Si (Fd-3m), cleavage through a sheet of C on Si sites in the (111) plane, 1.95 C per nm² or 1 per 4 primitive cells of the plane, neutral cell, cut between atomic planes 2.36 Å apart | DFT-r2SCAN (remark: on a k-mesh that may miss the band edges) | calculated energy gap Eg with the separation across the cleavage plane rigidly increased by 2.2 Å 0.20 eV